Simulation summary

Q: What does MS-B86bl give for In3Al2N4As (space group R3m, rhombohedral) (remark: doubtful)?
A: The D(E) averaged from about 0.2 eV below to about 0.2 eV above EF is 0.055 states/eV per atom.

Q: What does r²SCAN give for alpha-tantalum hemicarbide (+2.4% shear strain between [11-20] and [1-100])?
A: The D(E) averaged from about 0.2 eV below to about 0.2 eV above EF is 0.232 states/eV per atom, the E_strain is 4.119 meV/atom and the shear stress σs is 3.925 GPa.

Q: What does PBEsol give for Ru2IrAg (space group Pmmm)?
A: The D(E) averaged from about 0.2 eV below to about 0.2 eV above EF is 1.121 states/eV per atom, the average Fermi velocity is 3.543 10⁵ m/s, the G_VRH is 136.2 GPa, the E_VRH is 345.4 GPa, the orientationally averaged unscreened plasma frequency is 6.120 eV and the mean ρ0 × λ over crystal directions is 6.352 10⁻¹⁶ Ω m².

Q: What does MS1 give for TiNbN2 (space group I41/amd)?
A: The D(E) averaged from about 0.2 eV below to about 0.2 eV above EF is 0.437 states/eV per atom.

Q: What does r2SCAN-L give for Si3C (space group C2/m, monoclinic) (+0.75% biaxial strain in the (001) plane)?
A: The D(E) averaged from about 0.2 eV below to about 0.2 eV above EF is 0.246 states/eV per atom.

Task: estimate the WC result for Ru3Pt2Ni (space group P4/mmm, tetragonal) (+1.5% biaxial strain in the (100) plane).
Answer: D(E) averaged from about 0.2 eV below to about 0.2 eV above EF 1.367 states/eV per atom

Task: estimate the HSE06 result for InGa4PBi4 (space group R3m, rhombohedral).
Answer: D(E) averaged from about 0.2 eV below to about 0.2 eV above EF 0.081 states/eV per atom

Q: What does HSE06 give for NbW2MoC4 (space group Cmm2, orthorhombic)?
A: The D(E) averaged from about 0.2 eV below to about 0.2 eV above EF is 0.285 states/eV per atom.

Task: estimate the r2SCAN+SOC result for ZrRuAu2 (space group P4/mmm, tetragonal).
Answer: D(E) averaged from about 0.2 eV below to about 0.2 eV above EF 0.178 states/eV per atom and average Fermi velocity 3.886 10⁵ m/s

Q: What does SCAN give for A15 Zr3Hg?
A: The D(E) averaged from about 0.2 eV below to about 0.2 eV above EF is 0.719 states/eV per atom.

Task: estimate the LDA result for Ca2Au3Si (space group R-3m, rhombohedral) (on the lattice of Ca2Pd3Si).
Answer: D(E) averaged from about 0.2 eV below to about 0.2 eV above EF 0.354 states/eV per atom

Task: estimate the optB86b-vdW result for TiNiPd2 (space group P4/mmm, tetragonal) (at 3 GPa).
Answer: D(E) averaged from about 0.2 eV below to about 0.2 eV above EF 0.537 states/eV per atom and average Fermi velocity 2.038 10⁵ m/s